First-principles data

Formula & Symmetry & Case & Functional & Remark & Result \\
\hline
orthorhombic SrPdIn & #62 & - & PBEsol & - & DOS near E_F (about ±0.4 eV) 0.517 states/eV per atom \\
orthorhombic MnRe5Cd2Ge4 & #65 & - & HSE06 & not the ground state & DOS near E_F (about ±0.4 eV) 0.391 states/eV per atom; near-E_F spin polarization -10.06 %; Hill-averaged shear modulus G_H 84.75 GPa; E_VRH 217.5 GPa; max. atomic spin moment m_s 4.142 μB; ν_VRH 0.283 \\
rhombohedral Ca4In3 & #148 & - & r2SCAN & - & DOS near E_F (about ±0.4 eV) 0.470 states/eV per atom \\
tetragonal Zr3RuRh2 & #123 & Pd dopant on a Ru site (Pd_Ru), 1 in every 4 substituted & OFR2 & - & DOS near E_F (about ±0.4 eV) 0.858 states/eV per atom \\
monoclinic ZrNbIr10 & #12 & - & AM05 & - & DOS near E_F (about ±0.4 eV) 0.779 states/eV per atom \\
δ-AuSn & P63/mmc & Mg substituting for Sn, 1 in 16 & r2SCAN & - & DOS near E_F (about ±0.4 eV) 0.305 states/eV per atom \\
Ag2HgGeS2Te2 & Fmm2 & - & HSE06 & - & DOS near E_F (about ±0.4 eV) 0.029 states/eV per atom \\
monoclinic Mo5Al3 & #15 & - & BEEF-vdW & - & DOS near E_F (about ±0.4 eV) 0.610 states/eV per atom \\
hexagonal NbMoN2 & #194 & - & TM & - & DOS near E_F (about ±0.4 eV) 0.287 states/eV per atom \\
YIn3Te4 & R-3m & neutral In interstitial, 32-atom cell & MGGAC & - & DOS near E_F (about ±0.4 eV) 0.285 states/eV per atom \\
orthorhombic Ru7CoAl8 & #65 & - & PBEsol & - & DOS near E_F (about ±0.4 eV) 0.741 states/eV per atom \\
monoclinic Al3NAsSb & #8 & neutral Al vacancy defect (Vac_Al) (site 1 of 6), 36-atom host supercell & vdW-DF2 & - & DOS near E_F (about ±0.4 eV) 0.185 states/eV per atom \\
orthorhombic Mg2YPd & #63 & - & PBEsol & - & DOS near E_F (about ±0.4 eV) 0.566 states/eV per atom \\
cubic Ba2InReO6 & #225 & - & r2SCAN & - & DOS near E_F (about ±0.4 eV) 0.325 states/eV per atom; near-E_F spin polarization 99.98 %; max. atomic spin moment m_s 1.584 μB \\
tetragonal Ag12Ga3Sn & #123 & Si dopant on a Ga site (Si_Ga) (site 2 of 2), 1 in every 6 substituted & r2SCAN & doubtful: the k-mesh, or the interpolation on it, may be too coarse & DOS near E_F (about ±0.4 eV) 0.328 states/eV per atom \\
cubic USi3 & #221 & - & r²SCAN+SOC & - & DOS near E_F (about ±0.4 eV) 0.783 states/eV per atom \\
rhombohedral Ta2CoAl3 & #166 & Hf dopant on a Ta site (Hf_Ta), 1 in every 8 substituted & r²SCAN+SOC & - & DOS near E_F (about ±0.4 eV) 0.713 states/eV per atom \\
rhombohedral Pd3Te8 & #148 & - & HSE06 & - & DOS near E_F (about ±0.4 eV) 0.413 states/eV per atom \\
orthorhombic TaNbC & #26 & - & PBEsol & - & DOS near E_F (about ±0.4 eV) 0.353 states/eV per atom; Hill-averaged shear modulus G_H 142.0 GPa; E_VRH 360.1 GPa; highest Γ-point phonon frequency of the simulation cell 693.5 cm^-1; formation energy referenced to the Pnma phases of Nb2C and Ta2C -2.160 meV per atom; ν_VRH 0.268 \\
cubic AuCu7 & #225 & - & SOGGA & - & DOS near E_F (about ±0.4 eV) 0.318 states/eV per atom \\
Ag2ClF2 & Fddd & - & LDA & - & DOS near E_F (about ±0.4 eV) 0.542 states/eV per atom \\
tetragonal Al & #139 & - & vdW-DF-cx & - & DOS near E_F (about ±0.4 eV) 0.390 states/eV per atom \\
triclinic La3Al2I2 & #2 & - & r2SCAN & - & DOS near E_F (about ±0.4 eV) 0.602 states/eV per atom \\
Ti6BP2 & P-62m & neutral Ti vacancy (12-fold site), 27-atom cell & HISS & - & DOS near E_F (about ±0.4 eV) 0.406 states/eV per atom \\
monoclinic Ta4MoS3Se7 & #8 & As dopant on a S site (As_S) (site 3 of 3), 1 in every 9 substituted & r²SCAN+D3(BJ) & - & DOS near E_F (about ±0.4 eV) 0.522 states/eV per atom \\
orthorhombic MgPdNiO4 & #74 & Pt dopant on a Pd site (Pt_Pd), 1 in every 4 substituted & LDA & - & DOS near E_F (about ±0.4 eV) 0.365 states/eV per atom; near-E_F spin polarization 27.98 %; net spin magnetisation per cell 7.437 μB; max. atomic spin moment m_s 1.389 μB \\
trigonal VTa4NbC6 & #164 & neutral vanadium vacancy defect (Va_V), 48-atom host supercell & r2SCAN & - & DOS near E_F (about ±0.4 eV) 0.333 states/eV per atom \\
Hf2ZrN & Cmmm & O substituting for N, 1 in 9 & N12 & - & DOS near E_F (about ±0.4 eV) 0.512 states/eV per atom \\
orthorhombic VFeIrPt & #47 & - & OFR2 & doubtful & DOS near E_F (about ±0.4 eV) 0.661 states/eV per atom; near-E_F spin polarization -49.65 %; max. atomic spin moment m_s 2.722 μB \\
tetragonal Y5SnTe4 & #87 & neutral Y on the Te site (Y_Te), 30-atom host supercell & WC & - & DOS near E_F (about ±0.4 eV) 0.532 states/eV per atom \\
triclinic Mg5Zn4Al4 & #2 & - & r2SCAN & - & DOS near E_F (about ±0.4 eV) 0.370 states/eV per atom \\
monoclinic ordered Hf0.5Ti0.5NbO4 & #6 & neutral Nb vacancy defect (Vac_Nb) (site 2 of 2), 24-atom host supercell & r2SCAN & - & DOS near E_F (about ±0.4 eV) 0.589 states/eV per atom \\